Simulation summary

tetragonal FeS, ultrathin sheet, 3 monolayers / r2SCAN+rVV10 (remark: doubtful) / electron work function 5.00 eV